{"compound": "MnIr3", "space_group": "I4/mmm", "system": "Mg-for-Mn substitution, sublattice concentration 1/8", "method": "GGA-PBEsol", "N(E) within ~0.4 eV of E_F [states/eV per atom]": 0.862, "spin polarization around the Fermi energy [%]": 1.52, "total spin moment m_s of the cell [Bohr magnetons]": 1.575, "maximum atom-resolved spin moment [Bohr magnetons]": 2.581}
{"compound": "TaTiMoAl8Ni", "space_group": "P3m1", "method": "TM", "N(E) within ~0.4 eV of E_F [states/eV per atom]": 0.422}
{"compound": "Y4ZrSi3", "space_group": "P-31m", "method": "optPBE-vdW", "N(E) within ~0.4 eV of E_F [states/eV per atom]": 0.771}
{"compound": "Cu9Zn2Ge", "space_group": "P4/mmm", "method": "r²SCAN+D3(BJ)-ATM", "N(E) within ~0.4 eV of E_F [states/eV per atom]": 0.275}
{"compound": "Cu3Au-type TiPt3", "system": "Lu-for-Ti substitution, sublattice concentration 1/8", "method": "r²SCAN", "remark": "doubtful", "N(E) within ~0.4 eV of E_F [states/eV per atom]": 0.468}
{"compound": "C15 NbCr2", "method": "MS0", "N(E) within ~0.4 eV of E_F [states/eV per atom]": 0.975}
{"compound": "MgSc2Au", "space_group": "P4/mmm", "method": "N12", "N(E) within ~0.4 eV of E_F [states/eV per atom]": 0.933}
{"compound": "Sc6RuP2", "space_group": "P31m", "method": "r²SCAN+D3(BJ)-ATM", "N(E) within ~0.4 eV of E_F [states/eV per atom]": 0.958}
{"compound": "AgAl4", "space_group": "I4/mmm", "system": "Cd substituting for Ag, 1 in 5", "method": "HSE", "remark": "doubtful", "N(E) within ~0.4 eV of E_F [states/eV per atom]": 0.318}
{"compound": "L12 NbRu3", "space_group": "Pm-3m", "system": "Al-for-Nb substitution, 25% Al-doped", "method": "HISS", "N(E) within ~0.4 eV of E_F [states/eV per atom]": 0.754}
{"compound": "YAlSi", "space_group": "I41md", "method": "HSE", "N(E) within ~0.4 eV of E_F [states/eV per atom]": 0.167}
{"compound": "TiCo2Ni3Al4", "space_group": "P4mm", "method": "AM05", "N(E) within ~0.4 eV of E_F [states/eV per atom]": 0.668}
{"compound": "PtAgCuAl9", "space_group": "P4mm", "method": "r²SCAN+SOC", "N(E) within ~0.4 eV of E_F [states/eV per atom]": 0.285}
{"compound": "Zr3Fe2CoGa3", "space_group": "P-6", "method": "GGA-PBEsol", "N(E) within ~0.4 eV of E_F [states/eV per atom]": 0.866, "ZrCoGa–ZrFeGa mixing energy (P-62m endmembers as reference) [meV atom⁻¹]": -0.641}
{"compound": "ZrSc7Pt4Zn2", "space_group": "Cm", "system": "middle impurity pair", "method": "GGA-PBEsol", "N(E) within ~0.4 eV of E_F [states/eV per atom]": 0.774, "pair interaction energy (negative = attractive) [eV]": -0.149}
{"compound": "B2 NiAl", "space_group": "Pm-3m", "system": "Zn substituting for Al, 25% Zn", "method": "GGA-PBEsol", "N(E) within ~0.4 eV of E_F [states/eV per atom]": 0.492}
{"compound": "TiTaCo3Cu", "space_group": "R3m", "system": "Nb-for-Ti substitution, sublattice concentration 1/4", "method": "r²SCAN", "N(E) within ~0.4 eV of E_F [states/eV per atom]": 1.210}
{"compound": "CaMg6Cu6", "space_group": "P6/mmm", "method": "HSE12", "N(E) within ~0.4 eV of E_F [states/eV per atom]": 0.317}
{"compound": "Sc5AsTe5", "space_group": "C2/m", "method": "HSE", "N(E) within ~0.4 eV of E_F [states/eV per atom]": 0.330}
{"compound": "Zr5Sb3S", "space_group": "P-31m", "system": "neutral missing Sb atom, 54 atoms per supercell", "method": "r²SCAN+rVV10", "N(E) within ~0.4 eV of E_F [states/eV per atom]": 0.557}
{"compound": "Nb5W2", "space_group": "I4/mmm", "system": "neutral missing W atom, 35 atoms per supercell", "method": "MS0", "N(E) within ~0.4 eV of E_F [states/eV per atom]": 1.057}
{"compound": "Ag5CuSn2", "space_group": "Fmm2", "system": "neutral missing Ag atom (site 2 of 5), 32 atoms per supercell", "method": "r²SCAN+SOC", "N(E) within ~0.4 eV of E_F [states/eV per atom]": 0.281}
{"compound": "Ca5Ge3", "space_group": "I4/mcm", "system": "Si-for-Ge substitution (8-fold site), sublattice concentration 1/12", "method": "HSE", "N(E) within ~0.4 eV of E_F [states/eV per atom]": 0.397}
{"compound": "Ba2Pd4SbBi3", "space_group": "C222", "method": "r²SCAN", "N(E) within ~0.4 eV of E_F [states/eV per atom]": 0.506}
{"compound": "Nb6Si5", "space_group": "C2/c", "method": "HSE", "N(E) within ~0.4 eV of E_F [states/eV per atom]": 0.405}
{"compound": "HfZr6In", "space_group": "P4/mmm", "method": "HSE", "N(E) within ~0.4 eV of E_F [states/eV per atom]": 0.917}
{"compound": "Li2CaZrAs4", "space_group": "P4mm", "system": "neutral Zr vacancy, 32-atom cell", "method": "SCAN", "N(E) within ~0.4 eV of E_F [states/eV per atom]": 0.410}
{"compound": "KBaMo6Te6", "space_group": "P-6", "method": "r²SCAN-L", "remark": "doubtful", "N(E) within ~0.4 eV of E_F [states/eV per atom]": 0.301}
{"compound": "Ti4SnBiN2", "space_group": "P-6m2", "system": "neutral missing Bi atom, 32 atoms per supercell", "method": "r²SCAN+rVV10", "N(E) within ~0.4 eV of E_F [states/eV per atom]": 0.608}
{"compound": "MgHf3Pd4", "space_group": "P4/mmm", "system": "neutral Hf vacancy (site 3 of 3), 32-atom cell", "method": "r²SCAN", "N(E) within ~0.4 eV of E_F [states/eV per atom]": 0.645}
{"compound": "Rh3In", "space_group": "I4/mmm", "method": "HSE", "N(E) within ~0.4 eV of E_F [states/eV per atom]": 0.560}
{"compound": "Sc2InHf2N5", "space_group": "C2/m", "system": "neutral missing N atom (next to 3 Hf and 3 Sc), 30 atoms per supercell", "method": "r²SCAN", "N(E) within ~0.4 eV of E_F [states/eV per atom]": 0.261}